## CuInGeS4 (space group I-4)
GLLB-SC results
theoretical min. direct gap: 2.465 eV

## Th3B2C3 (space group P2/m), +2% uniaxial strain along [001]
LAK results
N(E) within ~0.2 eV of E_F: 0.288 states/eV per atom